Computed values

When H_i near the a-HfO2/a-In3GaZn2O8 interface (5.6 Å into the amorphous HfO2 from interface 2, bonded to 1 Hf + 1 O at charge +1, bonded to 2 Hf at charge -1) is calculated with HSE (remark: one site in one model; one charge is only metastable; this method missed its lab check), the (+1/-1) charge transition level above the VBM of amorphous In3GaZn2O8 is 3.41 eV, the depth of the (+1/-1) defect level below the conduction band edge of amorphous In3GaZn2O8 is -1.14 eV, the (+1/-1) charge transition level above the VBM of amorphous HfO2 is 3.32 eV and the depth of the (+1/-1) defect level below the conduction band edge of amorphous HfO2 is 2.24 eV.